Calculations on 5-layer WS$_2$ with AbA CaC AbA CaC AbA stacking (sites lettered from the bottom, anions in capitals) with optB86b-vdW (remark: not checked against measurements) yield an a (constrained to the monolayer lattice constant a$_{ML}$) of 3.168 Å, an interlayer binding energy E$_b$ per interface of 25.10 meV/Å^2, an electrostatic potential jump from the vacuum below to the vacuum above of 0.0 mV and an out-of-plane dipole moment per unit area P_2D (positive upward) of 0.000 pC/m. With rev-vdW-DF2, we obtain for a parallel bilayer of MoS2 sliding from AbA BcB to AbA CaC stacking (under a vertical pressure of 1 GPa, sites lettered from the bottom, anions in capitals) (remark: not checked against measurements) an a (constrained to the monolayer lattice constant a$_{ML}$) of 3.163 Å, a change in electrostatic potential difference across the slab (vacuum above minus vacuum below) of 155.6 mV, a switchable 2D polarization (half the absolute change in out-of-plane dipole moment per unit area) of 0.689 pC/m, a 2D stiffness coefficient C11 of a single layer of 137.9 N/m and a 2D stiffness coefficient C12 of a single layer of 32.2 N/m. With LDA, we obtain for a 4-layer stack of InSe in AbbA BccB CbbC BaaB stacking (sites lettered from the bottom, anions in capitals) (remark: not checked against measurements) an a (constrained to the monolayer lattice constant a$_{ML}$) of 3.951 Å, an electrostatic potential jump from the vacuum below to the vacuum above of -23.0 mV and an out-of-plane dipole moment per unit area P_2D (positive upward) of -0.204 pC/m. With r2SCAN+rVV10, we obtain for a 5-layer stack of WSe2 in AbA BcB CaC BcB CbC stacking (sites lettered from the bottom, anions in capitals) an a (constrained to the monolayer lattice constant a$_{ML}$) of 3.303 Å. Calculations on 2L MoSe$_2$ (R-type, AbA BcB → AbA CaC sliding) (under a vertical pressure of 1 GPa, sites lettered from the bottom, anions in capitals) with rev-vdW-DF2 (remark: not checked against measurements) yield an a (constrained to the monolayer lattice constant a$_{ML}$) of 3.294 Å, a change in electrostatic potential difference across the slab (vacuum above minus vacuum below) of 135.7 mV, a switchable 2D polarization (half the absolute change in out-of-plane dipole moment per unit area) of 0.601 pC/m, a 2D stiffness coefficient C11 of a single layer of 115.6 N/m and a 2D stiffness coefficient C12 of a single layer of 25.0 N/m. With r2SCAN+rVV10, we obtain for a 5-layer stack of BN in Ab Ca Bc Cb Bc stacking (sites lettered from the bottom, anions in capitals) an a (constrained to the monolayer lattice constant a$_{ML}$) of 2.498 Å. Calculations on bilayer α-In$_2$Se$_3$ (tetrahedral sides facing away from each other) sliding from AbBcA BaCcB to AbBcA CbAaC stacking (at +1% biaxial strain, sites lettered from the bottom, anions in capitals) with optB86b-vdW (remark: not checked against measurements) yield an in-plane lattice parameter a constrained to the monolayer value with the stated strain applied of 4.088 Å, a change in electrostatic potential difference across the slab (vacuum above minus vacuum below) of -62.7 mV, a switchable 2D polarization (half the absolute change in out-of-plane dipole moment per unit area) of 0.278 pC/m, a 2D stiffness coefficient C11 of a single layer of 62.8 N/m and a 2D stiffness coefficient C12 of a single layer of 23.7 N/m. With LDA, we obtain for a 3-layer stack of WSi2N4 in AbBcBbA BaAcAaB AbBcBbA stacking (sites lettered from the bottom, anions in capitals) (remark: not checked against measurements) an a (constrained to the monolayer lattice constant a$_{ML}$) of 2.885 Å, an electrostatic potential jump from the vacuum below to the vacuum above of 0.0 mV and an out-of-plane dipole moment per unit area P_2D (positive upward) of 0.000 pC/m. With optB86b-vdW, we obtain for an antiparallel bilayer of MoSe2 on WSe2 sliding from AbA BaB to AbA CbC stacking (sites lettered from the bottom, anions in capitals, strained to a common lattice) (remark: not checked against measurements) an a-axis lattice constant of 3.294 Å, a change in electrostatic potential difference across the slab (vacuum above minus vacuum below) of 1.1 mV and a switchable 2D polarization (half the absolute change in out-of-plane dipole moment per unit area) of 0.005 pC/m. With r2SCAN+rVV10, we obtain for a stack of MoS2, MoS2 and WS2 (bottom to top) in AbA BcB AbA stacking (sites lettered from the bottom, anions in capitals, strained to a common lattice) (remark: not checked against measurements) an a-axis lattice constant of 3.172 Å, an equibiaxial strain in the MoS$_2$ layer of 0.02 %, an equibiaxial strain in the WS$_2$ layer of -0.04 %, an interlayer binding energy E$_b$ per interface of 21.99 meV/Å^2, an electrostatic potential jump from the vacuum below to the vacuum above of 30.9 mV and an out-of-plane dipole moment per unit area P_2D (positive upward) of 0.274 pC/m. Calculations on anti-aligned bilayer ZrSe$_2$ under interlayer sliding (initial stacking AbC AcB, final stacking AbC BaC) (at -4% biaxial strain, sites lettered from the bottom, anions in capitals) with rev-vdW-DF2 (remark: not checked against measurements) yield an in-plane lattice parameter a constrained to the monolayer value with the stated strain applied of 3.618 Å, a 2D stiffness coefficient C11 of a single layer of 81.6 N/m and a 2D stiffness coefficient C12 of a single layer of 23.6 N/m. With optB86b-vdW, we obtain for a bilayer of WSSe (Se-W-S from the bottom) on MoSe2 sliding from AbA BaB to AbA CbC stacking (sites lettered from the bottom, anions in capitals, strained to a common lattice) (remark: not checked against measurements) an a-axis lattice constant of 3.259 Å, a change in electrostatic potential difference across the slab (vacuum above minus vacuum below) of 4.9 mV and a switchable 2D polarization (half the absolute change in out-of-plane dipole moment per unit area) of 0.022 pC/m. With optB86b-vdW, we obtain for a 4-layer stack of H-MoTe2 in AbA BcB CbC BaB stacking (sites lettered from the bottom, anions in capitals) (remark: not checked against measurements) an a (constrained to the monolayer lattice constant a$_{ML}$) of 3.518 Å, an interlayer binding energy E$_b$ per interface of 25.30 meV/Å^2, an electrostatic potential jump from the vacuum below to the vacuum above of -113.0 mV and an out-of-plane dipole moment per unit area P_2D (positive upward) of -1.001 pC/m.